Simulation summary

Compound	Symmetry	Method	Compression modulus [GPa]
Ir6MoV	P-6m2, no. 187	PBEsol	365
BiLuYSbO8	C2, no. 5	PBEsol	148
W4Mo3	C2/m	PBEsol	305
GaAlMg2Ba2	Imma, no. 74	PET-OMAD-S (machine-learned potential)	24
BiCaKI6	P312, no. 149	PET-OMAD-S (machine-learned potential)	10
AlGa4Rh	I4/mcm, no. 140	PBEsol	104
Zn3GeTe2F6	C2, no. 5	PBEsol	41
Sn3MoVTe10	Cm, no. 8	MACE-MPA-0 (machine-learned potential)	31
Pb2AgClBr4	C2/m, no. 12	r2SCAN	33
Cd8Sr4Ca3Ba	R3m, no. 160	PET-OMat-S (machine-learned potential)	19
Ni6Pt2Fe	C2/m, no. 12	SevenNet-0 (machine-learned potential)	239
CaPtAuAl2	Fmm2	PET-MAD-S 1.6 (machine-learned potential)	94